Calculated properties

With DFT-LDA, we obtain for a film with its surfaces parallel to the (001) planes of NiSi (roughly 8 Å in thickness, outermost Si sites occupied by Ge) (remark: doubtful) a density of states within about 0.2 eV of the Fermi energy of 0.401 states/eV per atom.
Calculations on SnTaVS₆ in P312, no. 149 with PBE+D3(BJ) yield a density of states within about 0.2 eV of the Fermi energy of 0.524 states/eV per atom, an electron spin polarization in an energy window around EF of 59.24 % and a maximum spin magnetic moment on a single atom of 1.235 Bohr magnetons.
Calculations on the (100) surface plane of Co₂HfSi₂ in I4/mmm, no. 139 (5.5 Å thick film) with DFT (PBE) yield a density of states within about 0.2 eV of the Fermi energy of 1.056 states/eV per atom.
Calculations on the (111) surface plane of NaTl-type LiCd in Fd3̄m, no. 227 (7.6 Å thick film) with DFT (PBEsol) yield a density of states within about 0.2 eV of the Fermi energy of 0.408 states/eV per atom.
Calculations on Sn₄As₃ in R3̄m, no. 166 with DFT (PBE) (remark: doubtful) yield a density of states within about 0.2 eV of the Fermi energy of 0.368 states/eV per atom.
Calculations on the (111) surface of CaSr3 in Pm-3m (10.2 Å film) with DFT (PBE) (remark: doubtful) yield a density of states within about 0.2 eV of the Fermi energy of 1.336 states/eV per atom.
Calculations on a free-standing 2D crystal of PbSnSe₂Te in R3m, no. 160 (3 monolayers) with DFT-LDA yield a density of states within about 0.2 eV of the Fermi energy of 0.432 states/eV per atom.
Calculations on the (110) surface plane of CsCl-type CoAl (8.0 Å thick film) with r2SCAN meta-GGA yield a density of states within about 0.2 eV of the Fermi energy of 0.607 states/eV per atom.
Calculations on the (11-20) surface of HfGa in P-6m2 (7.8 Å film) with r2SCAN meta-GGA yield a density of states within about 0.2 eV of the Fermi energy of 0.748 states/eV per atom.
With r2SCAN meta-GGA, we obtain for the (100) surface plane of TiCu in Pnma, no. 62 (7.8 Å thick film) a density of states within about 0.2 eV of the Fermi energy of 1.327 states/eV per atom.
Calculations on a film with its surfaces parallel to the (112̄0) planes of LaGa₂ (roughly 8 Å in thickness, outermost Ga sites occupied by Cu) with DFT (PBE) (remark: doubtful) yield a density of states within about 0.2 eV of the Fermi energy of 0.755 states/eV per atom.
With optB88-vdW, we obtain for ZrWC2 in P-6m2 a density of states within about 0.2 eV of the Fermi energy of 0.640 states/eV per atom and a mean Fermi speed of 3.058 10⁵ m/s.